Simulation summary

We ran RPBE on regular network Zn-O bond near the interface of a-InGa3Zn2O8 with an a-HfO2 overlayer (0.2 Å into the amorphous InGa3Zn2O8 from interface 2, total charge 0, reaction: Zn-O + H2 → Zn-H + H-O) (remark: one path at one site in one model; not checked against measurements) and found that its ΔEIS vs. neutral site + H2(g) is 2.05 eV, its ΔETS vs. neutral site + H2(g) is 2.14 eV and its FS energy referenced to the separated reactants, neutral site and gas-phase H2 is 1.38 eV. We ran DFT-HSE06 on the Σ3 (55-1)/(117)[1-10] asymmetric tilt boundary in a diamond-cubic Si bicrystal (remark: from thin grains and few k-points, so it can be tenths of an eV off; the two grains' band edges are offset, which narrows the gap; may depend on the cell's size) and found that its calculated band gap Eg is 0.71 eV, its position of the highest occupied level relative to the bulk valence band edge is 0.27 eV and its E_LUL − E_CBM,bulk is -0.12 eV. We ran PBEsol on r²SCAN+rVV10 geometries on a ferroelectric Pca2_1 Hf0.5Zr0.5O2(001) film sandwiched between Mo(110) electrodes under short-circuit conditions (8 cation planes thick, ordered alloy, bcc Mo strained to fit the film, abrupt single-domain model, polarization counted from cubic fluorite, with 1/2 O removed and 1/2 N added for each outermost cation at its top interface, polarized toward the top interface) (remark: not checked against measurements; includes any change in the interface's reconstruction) and found that its energy change from the stoichiometric interface (relative to O2 and N2 at 0 K, uncorrected) is 1.83 eV per O replaced. When the reaction [C4H9S]* + Hf(OtBu)4 → OtBu* + [C4H9S]Hf(OtBu)3* (Hf(OtBu)4 = tetrakis(tert-butoxo)hafnium) at a full inhibitor layer of butanethiol (bound by BuSH → C4H9S* + ½ H2; 6.1 per nm²) on Cu(111) (clean surface) (supercell area 1.48 nm², p_gas = 10 Pa) is calculated with transition-state theory on optB88-vdW//r²SCAN+rVV10 (remark: not checked against measurements; a higher saddle may lie on the way; a surface atom is drawn up, over an unknown barrier; an inhibitor lifts off the surface, over an unknown barrier; an unconfirmed saddle; with estimated vibrations), the log10 of the rate constant from the adsorbed state in s⁻¹ at 250 °C is -10.0. We ran rev-vdW-DF2//r²SCAN+rVV10 on the reaction Zr* + 4 F* + 4 Si(CH3)3(OCH3)(g) → Zr vacancy + Zr(OCH3)4(g) + 4 SiF(CH3)3(g) at a top Zr atom (originally bonded to 6 F) on (100) crystal plane of beta-phase ZrF4, as a surface (cell area 1.54 nm²) (remark: r2SCAN+rVV10 missed its lab check on which materials etch) and found that its net reaction energy per atom removed is 2.37 eV. When a Si-site vacancy in β-Si3N4 (charge -2, on the N site with 3 Si at 1.73 Å, atom: N with 1 N at 1.52 Å and 2 Si at 1.72 to 1.77 Å, part of the defect) is calculated with r²SCAN ΔSCF (remark: such values missed their lab check), the N 1s core-level binding energy shift relative to the average over N sites in the perfect crystal is 0.16 eV, the initial-state N 1s binding-energy shift with respect to the N site average in the pristine crystal is 0.25 eV and the final-state term of the N 1s CLS (referenced to the mean of all N sites in the defect-free bulk) is -0.09 eV. When a Hf atom (bonded to 4 O at 2.02 to 2.12 Å and 2 Mo at 2.96 to 3.32 Å; 2.6 Å into the monoclinic HfO2(010) from the electrode's outer plane) in a stack of monoclinic HfO2(010) between Mo(110) electrodes is calculated with LAK ΔSCF on r²SCAN geometries (remark: atoms' shifts narrowly missed their lab check; one small model of the interface; a final state screened by an electron from the metal, up to 1 eV under the poorly screened one; the oxide's binding energies are probably too high), the ΔEB(Hf 4f) relative to HfF4 vapor (solid referred to the Fermi level, vapor to the vacuum level) is -9.40 eV. We ran r²SCAN+rVV10//rev-vdW-DF2 on AlHF adspecies on the Al termination of RuAl(100) (remark: the same calculation in rev-vdW-DF2 missed its lab check) and found that its energy of formation from Al(s) and HF(g) is -2.05 eV. When K on the In site in zinc-blende InP in F-43m is calculated with DD-RSH-CAM (remark: a charge may not be stable; not converged with the cell's size), the zero-phonon line (ZPL) for hole capture at q = -1 is 0.80 eV, the E_rel (h⁺ capture at q = -1) is 0.86 eV, the mean energy of the phonons coupled to hole capture by a centre of charge -1 is 10 meV, the Huang–Rhys factor (lower bound) for hole capture in the -1 charge state is 89.0 and the classical NMP hole-capture barrier (initial charge state -1) is 0.00 eV. When the gas-phase ion-pair formation e⁻ + B2Cl4 → BCl2BCl⁺ + Cl⁻ + e⁻ (parent molecule: diboron tetrachloride) is calculated with PBE0-D3(BJ)//ωB97X-D3(BJ) (remark: not checked against measurements), the thermochemical threshold at 0 K is 8.83 eV. We ran r²SCAN+rVV10 on the reaction C3H9OSi* + H2 → C3H10OSi + H* at a full inhibitor layer of (dimethylamino)trimethylsilane (bound by SiMe3(NMe2) + H* → SiC3H9* + C2H7N; 2.7 per nm²) on amorphous MoO3 with 4.1 OH per nm² (a model of molybdenum's native oxide) (1.46 nm² cell) (remark: this method missed its lab check on layers' densities and losses; one patch of a glass that a learned potential made) and found that its E(adsorbed products) − E(separated reactants) is 0.82 eV, its overall energy change of reaction from isolated reactants to isolated products is 1.48 eV and its product desorption energy is 0.66 eV. We ran DFT-PBEsol on V_Al-V_Ti divacancy in Al3Ti in I4/mmm (TiAl3 prototype, Pearson symbol tI8) (remark: the same calculation in r2SCAN missed its lab check on diffusion in compounds; a lower path may exist) and found that its c-axis migration barrier is 2.13 eV and its activation energy for diffusion along c (formation + migration), stoichiometric crystal at 300 °C is 5.60 eV. When the oxidation of the Ge–S bond in the GeS2 cluster model GeH2(OH)-SGeH3 by Br2 in aqueous solution (with 3 extra water molecules treated explicitly, 1 mol L⁻¹ etchant, oxidation via a multistep mechanism) is calculated with ωB97M-V/SMD//B3LYP-D4 (remark: this method missed its lab check; no saddle was found, so a constrained structure stands in for it), the ΔE_elec of TS1 (S-Br formation) vs. separated reactants is -32.7 kJ mol⁻¹ and the electronic energy of the fourth transition state relative to the separated reactants (Br-Br breaks) is -94.6 kJ/mol. When a perovskite SrHfO3 supercell of 8 formula units with 1 Hf replaced by Ga and 1 H added interstitially (lowest-energy configuration found, zero stress, space group P1) is calculated with r²SCAN+rVV10 (remark: not checked against measurements), the maximum deviation of oxygen from its ideal crystallographic position is 0.45 Å, the average H bond length is 0.984 Å, the shortest H bond length is 0.984 Å and the H-site ECoN is 1. When a random distribution of Pt on the Si sublattice of Pt2Si in I4/mmm (Si-site fraction 18%, overall site fraction 6.1/100) is calculated with r²SCAN on PBEsol geometries (remark: even the perfect host changes shape in PBEsol, so it may not keep this structure; a cell changed shape, which a film might not allow), the approximate Si share of the projected DOS at the Fermi level is 4 % and the approximate Pt share of the projected DOS at the Fermi level is 96 %. When an O atom (bonded to 2 Ga and 1 Zn; 2.78 Å from the defect) at an O vacancy holding one H (charge +1; as H on metal; the missing O was bonded to 2 Ga and 1 Zn; nearest metals Ga at 1.8 Å, Zn at 2.0 Å, Ga at 2.8 Å, Zn at 3.2 Å and In at 3.3 Å) in amorphous InGaZnO4 (a-InGaZnO4) is calculated with DFT-r2SCAN (remark: such values missed their lab check; a learned potential made the glass), the electric quadrupole coupling constant C_Q of the O-17 nucleus is 5.04 MHz and the EFG asymmetry parameter η is 0.65.